| Formula | Space group | System | Theory | Lowest ω_opt(Γ) (< 0 if imaginary) [cm⁻¹] |
|---|---|---|---|---|
| Pt2AgGa2 | P-3m1 | - | PET-OMat-S (machine-learned potential) | 67.43 |
| MnSiO3 | R-3, no. 148 | +0.8% isotropic strain within the (0001) plane | HISS | 179.4 |
| NiCu2 | I4/mmm, no. 139 | uniaxially strained by -2.4% along [110] | r2SCAN meta-GGA | 151.3 |
| Ti2AlN | P63/mmc, no. 194 | - | MACE-MPA-0 (machine-learned potential) | 102.1 |
| CuIn | P63/mmc | +1.5% uniaxial strain along [1-100] | MACE-MPA-0 (machine-learned potential) | 91.26 |
| InAl4P3As2 | I-4m2 | on the lattice of InGa4P3As2 | PET-MAD-S 1.6 (machine-learned potential) | 58.92 |
| HfTi2V6Mn3 | Immm, no. 71 | - | PET-OMat-S (machine-learned potential) | 120.9 |
| Zr2WMo3 | R-3m | - | EAM (force field) | 107.1 |
| Zr2MoRh | P4/mmm, no. 123 | - | SevenNet-l3i5 (machine-learned potential) | 81.41 |
| Au2SnIn | Fm-3m, no. 225 | - | DFT (PBEsol) | 53.80 |
| Ti2ZnSn | P4/mmm, no. 123 | - | DFT (PBEsol) | 150.4 |
| Ca2PF | Pmmn, no. 59 | +3% biaxial strain parallel to (001), zero out-of-plane strain | MACE-MPA-0 (machine-learned potential) | 72.27 |
| BiIn2SbTe6 | Pm, no. 6 | - | r²SCAN+rVV10 | 33.49 |
| BaCa2SeO6 | R-3, no. 148 | +2% biaxial strain parallel to (0001), zero out-of-plane strain | PBE0 | 88.18 |
| beta1-Cu3Al | - | uniaxially strained by -1.5% along [111] | BLYP | 138.3 |
| BaGa4Al3 | P4/mmm, no. 123 | - | PET-OMat-S (machine-learned potential) | 46.39 |